We ran rev-vdW-DF2 on TiCo4Cu in F-43m (on the lattice of TiCo4Pt) and found that its density of states within about 0.2 eV of the Fermi level is 1.384 states/eV per atom, its spin polarisation near the Fermi level is -64.74 % and its largest spin moment on one atom is 1.224 μB.

We ran r2SCAN on delta-Al3Ni2 ([1-100], [11-20] shear strain component = +3%) and found that its density of states within about 0.2 eV of the Fermi level is 0.239 states/eV per atom, its energy relative to the unstrained cell is 3.373 meV/atom and its shear stress is 2.717 GPa.

We ran PBEsol on Nb5CoSi2 in P-4m2, #115 and found that its density of states within about 0.2 eV of the Fermi level is 0.694 states/eV per atom, its shear modulus (Hill average) is 83.50 GPa, its Young's modulus (Hill average) is 220.0 GPa, its elastic constant C11 is 339.2 GPa, its elastic constant C12 is 130.5 GPa and its elastic constant C13 is 117.0 GPa.

We ran LDA on Rb2NbBr2I4 in C2/m, #12 and found that its density of states within about 0.2 eV of the Fermi level is 1.079 states/eV per atom.

We ran WC on Hg2MgTe3 in P-3m1, #164 and found that its density of states within about 0.2 eV of the Fermi level is 0.577 states/eV per atom.

We ran v2-sregTM on hexagonal Co3N (ferromagnetic) and found that its density of states within about 0.2 eV of the Fermi level is 0.982 states/eV per atom, its spin polarisation near the Fermi level is -54.08 % and its largest spin moment on one atom is 1.104 μB.

When Pb2BeZnSe4 in Pmmm, #47 is calculated with revTPSS, the density of states within about 0.2 eV of the Fermi level is 0.267 states/eV per atom.

When TaAgCu in P4/nmm, #129 (uniaxially strained by -0.5% along [100]) is calculated with optB88-vdW, the density of states within about 0.2 eV of the Fermi level is 0.396 states/eV per atom, the energy relative to the unstrained cell is 0.132 meV/atom and the uniaxial stress, positive in tension is -0.881 GPa.

We ran MS1 on TiZr2C2 in Immm, #71 (+3% biaxial strain in (001), no Poisson relaxation) and found that its density of states within about 0.2 eV of the Fermi level is 0.517 states/eV per atom.

When Sr3Zn in P4/mmm, #123 (+3% biaxial strain in (001), no Poisson relaxation) is calculated with vdW-DF2, the density of states within about 0.2 eV of the Fermi level is 1.029 states/eV per atom, the mean Fermi velocity is 3.106 10⁵ m/s, the energy relative to the unstrained cell is 7.824 meV/atom and the mean in-plane stress, positive in tension is 0.946 GPa.

We ran r2SCAN on AuAg8 in I4/mmm, #139 and found that its density of states within about 0.2 eV of the Fermi level is 0.264 states/eV per atom.

When Au4CuSn4 in I-42m, #121 is calculated with HSE06, the density of states within about 0.2 eV of the Fermi level is 0.397 states/eV per atom.

We ran mTASK on MgMoN2 in R-3m (on the lattice of MgTiN2) and found that its density of states within about 0.2 eV of the Fermi level is 0.275 states/eV per atom and its mean Fermi velocity is 4.363 10⁵ m/s.

We ran r2SCAN on Ti2MnIr2PdSn2 in P-4m2, #115 and found that its density of states within about 0.2 eV of the Fermi level is 0.558 states/eV per atom.

We ran r2SCAN on CrTiBr5 in Immm, #71 and found that its density of states within about 0.2 eV of the Fermi level is 0.466 states/eV per atom and its spin polarisation near the Fermi level is 100 %.

When SrCaIrRh3 in R3m, #160 (+1% biaxial strain parallel to (11-20)) is calculated with PBEsol, the density of states within about 0.2 eV of the Fermi level is 1.086 states/eV per atom, the energy relative to the unstrained cell is 2.649 meV/atom and the mean in-plane stress, positive in tension is 2.282 GPa.